At the r²SCAN+rVV10 level, the reaction O-H* + SnMe(NMe2)3 → O-SnMe(NMe2)2* + HNMe2 (first ligand exchange) on hydroxylated α-Al2O3 (0001) with a bridging OH density of 15.3 nm⁻² (1.37 nm² cell) (remark: other bonds change too) shows an equilibrium length of the product's newly created Sn-O bond of 1.95 Å.